compound & case & theory & remark & result \\
\hline
pristine (100) surface of TiN & reaction RuO4 → RuO3* + O* at a full inhibitor layer of butanal (bound by butanal → C4H7O* + ½ H2; 5.6 per nm²), 1.78 nm² cell & r2SCAN+rVV10 & not checked against measurements; other bonds change too; the inhibitors move aside, over an unknown barrier & E(adsorbed products) − E(separated reactants) -7.21 eV \\
the reaction SiHCl* → SiCl* + H* on Sc/Si-terminated ScSi(010) (axes c < a < b) & - & optB88-vdW//rev-vdW-DF2 & not checked against measurements; a bond is so stretched that an adsorbate may be little more than its pieces & reaction energy with each species adsorbed separately -0.81 eV \\
decomposition of adsorbed SiCl$_2$CH$_3$ to adsorbed CH$_3$ and adsorbed SiCl$_2$ on the Ru(0001) surface & - & rev-vdW-DF2 & not checked against measurements & reaction energy with each species adsorbed separately -0.07 eV \\
reaction Mo(CH2CCH2)Cp(CO)2* → MoCp(CO)2* + CH2CCH2* on Mo(111) & - & optB88-vdW//rev-vdW-DF2 & this method puts whole depositions too far uphill & reaction energy with each species adsorbed separately -0.11 eV \\
elementary step CH$_3$N(C)CH$_3$* + O* → CH$_3$N(C)CH$_2$* + OH* on W(110) & - & r2SCAN+rVV10//rev-vdW-DF2 & not checked against measurements & reaction energy with each species adsorbed separately 0.96 eV \\
reaction AlH(dmap)* → AlH* + dmap* on Cu(111) & dmap: 1-dimethylamino-2-propoxide & optB88-vdW//rev-vdW-DF2 & this method puts whole depositions too far uphill & reaction energy with each species adsorbed separately 1.35 eV \\
Ti(CH$_3$)$_2$* → Ti(CH$_3$)* + CH$_3$* on TiSi$_2$(021) (C49, Si-term., a < c < b) & - & optB88-vdW//rev-vdW-DF2 & this method puts whole depositions too far uphill; a bond is so stretched that an adsorbate may be little more than its pieces & reaction energy with each species adsorbed separately -0.63 eV \\
AlHBr_ads → AlBr_ads + H_ads on aluminum-terminated Al$_3$Ta(110) & - & optB88-vdW//rev-vdW-DF2 & this method puts whole depositions too far uphill; the surface itself rearranges & reaction energy with each species adsorbed separately 0.58 eV \\
Ta(HI)NI$_2$* → TaNI$_2$* + HI* on the N-terminated ε-TaN(10$\bar{1}$1) surface & - & r2SCAN+rVV10//rev-vdW-DF2 & this method puts whole depositions too far uphill & reaction energy with each species adsorbed separately -0.69 eV \\
organosilicate glass (SiCOH) with two methyl groups to three Si (modelled as Si27C18O45H54) & reaction Si-CH3 + H2 → Si-H + CH4 of one molecule with one Si-CH3 bond, lowest found in a search over such bonds & r2SCAN on r2SCAN+rVV10 geometries & the same calculation in r2SCAN+rVV10 missed its lab check on reaction energies; the glass is a bond-switching model & energy change on reaction (starting from the free gas and the empty glass, by-product lost to the gas phase, negative if energetically favoured) -0.32 eV \\
hydroxylated (0001) surface of wurtzite-type ZnO, bearing 5.6 bridging OH groups per square nanometre & reaction O-H* + WF6 → O-WF5* + HF (first ligand exchange), 1.08 nm² cell & ωB97M-V//r2SCAN+rVV10 & not checked against measurements; the polar slab has an unscreened field & energy change on going from the separated reactants to the separated products -1.74 eV; reaction energy from separated reactants to separated products, best site found -1.87 eV; reaction energy excluding product desorption (separated reactants to adsorbed products) -2.47 eV; desorption energy of the gas-phase product 0.73 eV \\
amorphous SiO2 with 4.1 OH per nm² & reaction O-H* + Hf(NEtMe)4 → O-Hf(NEtMe)3* + HNEtMe (Hf(NEtMe)4 = tetrakis(ethylmethylamido)hafnium) at a full inhibitor layer of bis(dimethylamino)dimethylsilane (bound by SiMe2(NMe2)2 + H* → SiC4H12N* + C2H7N; 2.1 per nm²), 1.45 nm² cell & ωB97M-V//r2SCAN+rVV10 & not checked against measurements; one patch of a glass that a learned potential made; the slab has a lower form & E(adsorbed products) − E(separated reactants) -1.36 eV; ΔE$_r$ for non-interacting reactants going to non-interacting products -1.05 eV \\